| Formula | Space group | System | Functional | Result |
|---|---|---|---|---|
| Hf2.25Ti0.75Ni20B6 | Fm-3m | random alloy | DFT-r2SCAN | avg. NN spacing (Hf–Ni) 2.54 Å; avg. NN spacing (Hf–B) 2.82 Å; avg. NN spacing (Ti–Ni) 2.48 Å; avg. NN spacing (Ti–B) 2.82 Å |
| Fe0.75Al0.25Pt3 | Pm-3m | random alloy | DFT-r2SCAN | avg. NN spacing (Fe–Pt) 2.75 Å; avg. NN spacing (Al–Pt) 2.75 Å |
| CaRh0.25Zr0.75O3 | Pnma | random alloy | DFT-r2SCAN | avg. NN spacing (Zr–O) 2.09 Å; avg. NN spacing (Rh–O) 2.02 Å |
| MoSe1.267Te0.733 | P63/mmc | random alloy | r2SCAN+rVV10 | avg. NN spacing (Mo–Se) 2.54 Å; avg. NN spacing (Mo–Te) 2.71 Å |